DFT results

Within SCAN, a copper interstitial (Cu$_{\mathrm{i}}$) in Na$_2$BiNbO$_6$ (R3) is found to have a M$_{tot}$(host cell + one Cu atom) − M$_{tot}$(host cell) of 1 μ_B.
Within r2SCAN+rVV10, a copper interstitial (Cu$_{\mathrm{i}}$) in Cd$_8$Te$_7$Se (F$\bar{4}$3m) is found to have a M$_{tot}$(host cell + one Cu atom) − M$_{tot}$(host cell) of 0.00 μ_B.
Within r²SCAN, a copper interstitial (Cu$_{\mathrm{i}}$) in Li$_3$Zn$_4$VS$_8$ (P$\bar{4}$) is found to have a M$_{tot}$(host cell + one Cu atom) − M$_{tot}$(host cell) of 1 μ_B.
Within r2SCAN+rVV10, a copper interstitial (Cu$_{\mathrm{i}}$) in Li$_2$HgGeTe$_4$ (I$\bar{4}$2m) is found to have a M$_{tot}$(host cell + one Cu atom) − M$_{tot}$(host cell) of 0.00 μ_B.
Within r2SCAN+rVV10, a copper interstitial (Cu$_{\mathrm{i}}$) in Hg$_2$GeTe$_2$Se$_2$ (C2) is found to have a M$_{tot}$(host cell + one Cu atom) − M$_{tot}$(host cell) of 0.00 μ_B.
A copper interstitial (Cu$_{\mathrm{i}}$) in Li$_8$PbHg$_4$Sn$_3$Te$_{16}$ (P$\bar{4}$) was studied in r2SCAN+rVV10, where its M$_{tot}$(host cell + one Cu atom) − M$_{tot}$(host cell) equals 0.00 μ_B.